{"formula": "free-standing (111) slab of monoclinic (P21/c) HfO2 with 6 cation layers", "case": "bare, doped with 2 N for O and 1 O vacancy per 49 Å² cell, dopants in the second cation layer", "xc": "r2SCAN+rVV10", "remark": "not checked against measurements; includes a lasting rearrangement of the host; includes a move of the O vacancy to the surface", "mean cation CN of N": 4, "mean N bond distance [Å]": 2.140, "average q_Bader(N) [e]": -1.70, "smallest nitrogen–nitrogen spacing [Å]": 2.75, "d_min(N–V_O) [Å]": 3.68, "change in bond vectors far from the dopant atoms (mean) [Å]": 0.01}